Calculated properties

Q: What does PBE give for NaS (P-62m) (at 6 GPa)?
A: The enthalpy relative to the P63/mmc phase is 15.58 meV atom⁻¹.

Task: estimate the rVV10 result for wurtzite GaN (P63mc) (at 1.5 GPa).
Answer: enthalpy relative to the P63/mmc phase -419.4 meV atom⁻¹